Computed values

| Compound | Space group | System | Theory | Result |
|---|---|---|---|---|
| Ta2 V3 W1 | R3̄m | ε_biax = +2% in the (112̄0) plane | r²SCAN | strain normal to the (11-20) plane -1.988 % |
| Ta4 W1 | I4/m | - | PET-OMat-S (machine-learned potential) | volume 17.8 Å³/atom |